Simulation summary

According to r²SCAN, Hg₂GeSe₂S₂ in C2 has a mass per unit volume of 6.44 g cm⁻³, a decomposition energy ΔEd (compound minus competing phases) of 30 meV per atom and a cohesive energy of the solid of 2.54 eV/atom.
At the r²SCAN level, LaYO2Te in Cmcm shows an ion-clamped dielectric constant (r²SCAN) of 6.28.
According to GGA-PBEsol, CaPtGe in Pnma (wavelength: 633, thickness: 10) has a smallest eigenvalue of the plasma frequency tensor of 3.29 eV, a reflectance R at λ = 633 nm of 54 %, a localised surface plasmon Q factor (−ε1/ε2) for 633 nm light of 0.21, a L* of 74, an a* (redness/greenness) of 9 and a yellowness (b*) of 8.
At the Boltzmann equation in PET-MAD (on a structure that the potential relaxed and DFT didn't) level, rubidium metatitanate (Rb₂TiO₃) in Cmcm (temperature: 300) shows a Λ50 at 300 K (phonon BTE, MLIP) of 4.2 nm.